Calculated properties

gadolinium-doped tetragonal HfO₂ (space group P42/nmc) with Gd on 6.25% of its cation sites and compensating vacancies on 1.56% of its O sites, epitaxial constraint: polar phase (001), biaxial strain 0%, orientation of lowest energy for this phase, 1 SQS, Hf₃₀Gd₂O₆₃ | r2SCAN (remark: not checked against measurements; the tetragonal cell is distorted, and is tetragonal only on average) | median of the three pseudocubic lattice parameters: 5.112 Å